OSeSn [P3_1, No. 144] / mBJ / electron band mass: 0.40 m_0
Re3Ir [Pm-3m], -1% biaxial strain in the (001) plane / PET-OMat-S (machine-learned potential) / atomic volume: 14.7 Å^3/atom
Ba2LaO6Ta [R-3, No. 148], ε_[1-100] = -0.75%, uniaxial / HSE (remark: doubtful) / electron band mass: 0.72 m_0
ordered Sc3Al0.5Ga0.5O [Fmmm, No. 69], ε_[010] = -1%, uniaxial / HSE / atomic volume: 16.9 Å^3/atom